* orthorhombic TaV5Se4 (space group Cmmm): DFT-LDA (remark: doubtful: it includes the strain energy of another functional's geometry) alloy formation enthalpy from the I4/mmm parent compounds Ta3Se2 and V3Se2 16.94 meV/atom